First-principles data

Formula  Symmetry  Method  Result
NaAg2  Fd-3m  DFT (LDA)  DOS within ~0.2 eV of EF 0.274 states/eV per atom
RhPtAl2  P4/mmm  DFT-PBEsol  DOS within ~0.2 eV of EF 0.399 states/eV per atom; average vF 5.920 10⁵ m/s; elastic stiffness c11 215.9 GPa; elastic stiffness c12 235.6 GPa; elastic stiffness c13 159.5 GPa; elastic stiffness c33 327.5 GPa